Calculated properties

| Formula | Symmetry | Case | Functional | Vibrational energy ħω of Cl in the fixed host (lower of two modes across the path) [meV] | Vibrational energy ħω of Cl in the fixed host (higher of two modes across the path) [meV] |
|---|---|---|---|---|---|
| IrO2 | P42/mnm | Cl migration by the interstitial mechanism, at rest Cl takes a site of O and pushes that atom out, at the highest saddle for diffusion along [001], Cl next to 6 O and 6 Ir | r²SCAN | 35 | 50 |